Computed values

4H-SiC (space group P6_3mc), silicon-site technetium, polytype 4H, quasicubic (k) site of the Si sublattice, defect charge 0, total spin 1/2, local symmetry ≈ C1 by r2SCAN on HSE06 geometries -> total spin population on the C atoms 0.09 electrons, total spin population on the Si atoms 0.12 electrons, total spin population on the Tc atoms 0.80 electrons
diamond (C), substitutional iridium, S = 1/2 center, net charge 0, symmetry ~C3v by PBEsol on HSE06 geometries -> total spin population on the C atoms 0.73 electrons, total spin population on the Ir atoms 0.27 electrons